{"compound": "silver at the (10-12)[1-210] symmetric tilt grain boundary in hcp ruthenium", "system": "areal solute density 1/0.69 nm⁻²", "method": "GGA-PBEsol", "remark": "the same calculation in r2SCAN missed its lab check", "energy change on moving the solute from a substitutional site in bulk Ru to the most stable segregation site [eV]": -0.59}